First-principles data

| compound | symmetry | system | method | remark | result |
|---|---|---|---|---|---|
| Rb₂HOBr | P2₁/m | +1% uniaxial strain along [001] | PBEsol | - | ΔE vs. the undeformed cell 0.184 meV atom⁻¹; stress along the uniaxial loading direction (positive for tension) 0.231 GPa |
| ScInN₂ | P-4m2 | +1.5% uniaxial strain along [001] | WC | - | ΔE vs. the undeformed cell 0.728 meV atom⁻¹; stress along the uniaxial loading direction (positive for tension) 1.111 GPa |
| silver plumbite | C2/c | +1.2% biaxial strain in the (010) plane | r2SCAN | - | ΔE vs. the undeformed cell 1.393 meV atom⁻¹; direction-averaged in-plane stress σ_ip (positive for tension) 1.048 GPa |
| magnesium boron nitride | P4/mmm | +3% biaxial strain in the (001) plane | PBEsol | - | ΔE vs. the undeformed cell 14.91 meV atom⁻¹; direction-averaged in-plane stress σ_ip (positive for tension) 7.034 GPa |
| AuAsO₂ | P2₁/m | -0.8% biaxial strain in the (001) plane | PBEsol | - | ΔE vs. the undeformed cell 0.383 meV atom⁻¹; direction-averaged in-plane stress σ_ip (positive for tension) -0.550 GPa |
| AgAlSe2 | P3m1 | +1.5% uniaxial strain along [1-100], other dimensions held | CHGNet 0.3.0 (machine-learned potential) | doubtful: this method may have relaxed the cell to another structure than the given one | ΔE vs. the undeformed cell -16.01 meV atom⁻¹; stress along the uniaxial loading direction (positive for tension) -2.017 GPa |
| ScAgO₂ | P6₃/mmc | +0.5% biaxial strain in the (0001) plane | PET-OMAD-S (machine-learned potential) | - | ΔE vs. the undeformed cell 0.483 meV atom⁻¹; direction-averaged in-plane stress σ_ip (positive for tension) 1.133 GPa |
| B3 zinc(II) oxide | - | +3% uniaxial strain along [001] | PBEsol | - | ΔE vs. the undeformed cell 1.769 meV atom⁻¹; stress along the uniaxial loading direction (positive for tension) 1.833 GPa |
| zinc cyanamide | I-42d | -1.5% uniaxial strain along [110] | PBEsol | - | ΔE vs. the undeformed cell 0.499 meV atom⁻¹; stress along the uniaxial loading direction (positive for tension) -0.811 GPa |
| IrRhPt₁₀ | C2/m | +3% biaxial strain in the (001) plane | HSE12 | doubtful | ΔE vs. the undeformed cell 14.28 meV atom⁻¹ |
| β-Si3N4 | P63/m | +1.12% shear strain between [0001] and [1-100] | LDA | - | ΔE vs. the undeformed cell 0.392 meV atom⁻¹; shear component of the stress tensor 1.091 GPa |
| Zn₆S₅Te | Cm | +1% uniaxial strain along [010] | r2SCAN | - | ΔE vs. the undeformed cell 0.591 meV atom⁻¹; stress along the uniaxial loading direction (positive for tension) 0.899 GPa |
| Ga2CS | I-42d | -3.6% biaxial strain in the (100) plane, other dimensions held | PBEsol+D3(BJ) | - | ΔE vs. the undeformed cell 35.94 meV atom⁻¹; direction-averaged in-plane stress σ_ip (positive for tension) -11.03 GPa |
| Ti₆IrBi | Pm-3 | +1% biaxial strain in the (001) plane | PET-OMat-S (machine-learned potential) | - | ΔE vs. the undeformed cell 2.506 meV atom⁻¹; direction-averaged in-plane stress σ_ip (positive for tension) 2.244 GPa |
| AgZnAsO₄ | I-4 | +0.75% biaxial strain in the (001) plane | r2SCAN | - | ΔE vs. the undeformed cell 0.279 meV atom⁻¹; direction-averaged in-plane stress σ_ip (positive for tension) 0.413 GPa |
| PbCdSnS3 | P3m1 | +1.5% biaxial strain in the (0001) plane | MS2 | - | ΔE vs. the undeformed cell 2.977 meV atom⁻¹; direction-averaged in-plane stress σ_ip (positive for tension) 1.296 GPa |
| rhombohedral β-CuCNS | - | +2% uniaxial strain along [11-20] | optPBE-vdW | - | ΔE vs. the undeformed cell 0.620 meV atom⁻¹; stress along the uniaxial loading direction (positive for tension) 0.626 GPa |
| TaNi2Al | Fm-3m | +1% biaxial strain in the (001) plane | EAM (force field) | - | ΔE vs. the undeformed cell 0.403 meV atom⁻¹; direction-averaged in-plane stress σ_ip (positive for tension) 0.522 GPa |
| TiO2-II | Pbcn | +2.4% uniaxial strain along [010] | GFN1-xTB (tight binding) | - | ΔE vs. the undeformed cell 2.611 meV atom⁻¹; stress along the uniaxial loading direction (positive for tension) 3.777 GPa |
| Ca2V2O7 | P-1 | -1.5% uniaxial strain along [010] | PET-OMat-S (machine-learned potential) | - | ΔE vs. the undeformed cell 1.114 meV atom⁻¹; stress along the uniaxial loading direction (positive for tension) -1.717 GPa |
| CsBe₄P₃ | P4/mmm | -1% uniaxial strain along [100] | PBEsol | - | ΔE vs. the undeformed cell 0.794 meV atom⁻¹; stress along the uniaxial loading direction (positive for tension) -1.508 GPa |
| ε-dititanium nitride | - | -1.5% uniaxial strain along [110] | PET-OMat-S (machine-learned potential) | - | ΔE vs. the undeformed cell 3.188 meV atom⁻¹; stress along the uniaxial loading direction (positive for tension) -5.414 GPa |
| In | I4/mmm | +1% uniaxial strain along [001] | PBEsol | doubtful: the k-mesh, or the interpolation on it, may be too coarse | ΔE vs. the undeformed cell 0.272 meV atom⁻¹; stress along the uniaxial loading direction (positive for tension) 0.122 GPa |
| LaH₂I | R-3m | +1.5% shear strain between [11-20] and [1-100] | rVV10 | - | ΔE vs. the undeformed cell 0.517 meV atom⁻¹; shear component of the stress tensor 0.526 GPa |
| Mn3Pt | Pm-3m | +3% biaxial strain in the (110) plane, other dimensions held | AM05 | doubtful | ΔE vs. the undeformed cell 43.96 meV atom⁻¹; direction-averaged in-plane stress σ_ip (positive for tension) 18.85 GPa |
| Sb₂S₂Se | R-3m | -2.25% biaxial strain in the (0001) plane, other dimensions held | r2SCAN+D3(BJ) | doubtful | ΔE vs. the undeformed cell 10.41 meV atom⁻¹ |
| TiSi₄C₅ | I-4 | +1.2% biaxial strain in the (001) plane | GFN1-xTB (tight binding) | - | ΔE vs. the undeformed cell 2.673 meV atom⁻¹; direction-averaged in-plane stress σ_ip (positive for tension) 3.144 GPa |
| hcp gold | - | -0.5% uniaxial strain along [11-20] | HSE06 | doubtful: the k-mesh, or the interpolation on it, may be too coarse | ΔE vs. the undeformed cell -0.427 meV atom⁻¹; stress along the uniaxial loading direction (positive for tension) 0.621 GPa |
| Ba₂ZnH₆ | P-3m1 | +1.2% biaxial strain in the (0001) plane | PBEsol | - | ΔE vs. the undeformed cell 1.304 meV atom⁻¹; direction-averaged in-plane stress σ_ip (positive for tension) 1.339 GPa |
| Cd₃Zn₂Se₃STe | Cm | +2% uniaxial strain along [010] | r2SCAN | - | ΔE vs. the undeformed cell 1.758 meV atom⁻¹; stress along the uniaxial loading direction (positive for tension) 1.053 GPa |
| cristobalite-type aluminum orthophosphate | I-4 | -2% biaxial strain in the (001) plane | r2SCAN+rVV10 | - | ΔE vs. the undeformed cell 1.828 meV atom⁻¹; direction-averaged in-plane stress σ_ip (positive for tension) -0.630 GPa |
| wurtzite boron phosphide | P6₃mc | -3% biaxial strain in the (0001) plane | GFN1-xTB (tight binding) | - | ΔE vs. the undeformed cell 30.91 meV atom⁻¹; direction-averaged in-plane stress σ_ip (positive for tension) -14.58 GPa |